First-principles data

## monoclinic Pb₂ZnO₂BrCl (No. 8)
DFT (LDA) results
electron effective mass: 0.39 electron masses

## orthorhombic LaGaOS₂ (No. 29)
DFT-r2SCAN results
electron effective mass: 1.46 electron masses

## Mg6S2Te3Se (P1)
DFT-HSE06 results
electron effective mass: 0.21 electron masses

## K2Na2SiO4 (C2/m)
DFT-PBEsol results
electron effective mass: 0.33 electron masses

## trigonal ordered Ga₀.₆₂₅Al₀.₃₇₅P (No. 156)
DFT-PBEsol results
electron effective mass: 0.32 electron masses

## trigonal CsKAg₂Te₂ (No. 164)
TM results
electron effective mass: 0.10 electron masses

## tetragonal AgCuMgSiSe₄ (No. 82)
SCAN+rVV10 results
electron effective mass: 0.15 electron masses

## AgRhS2 (R-3m)
DFT-PBEsol results
electron effective mass: 0.27 electron masses

## trigonal TeAsI (No. 156)
TASK results
electron effective mass: 0.81 electron masses

## trigonal Ca₂PH (No. 164)
DFT-r2SCAN results
electron effective mass: 0.74 electron masses

## cubic BaSrCdMoO₆ (No. 216)
vdW-DF-C09 results
electron effective mass: 1.95 electron masses

## monoclinic Sr₂AuBiO₆ (No. 12)
DFT-PBEsol results
remark: doubtful
electron effective mass: 0.69 electron masses

## trigonal ordered LiSe₀.₇₅S₀.₂₅ (No. 156)
DFT-r2SCAN results
electron effective mass: 0.35 electron masses

## Ca5MgGe2O2 (Imm2)
HISS results
electron effective mass: 0.11 electron masses

## tetragonal Sr₂TeH₂ (No. 139)
DFT (LDA) results
electron effective mass: 0.34 electron masses

## GaIBr (C2/m)
rVV10 results
electron effective mass: 0.28 electron masses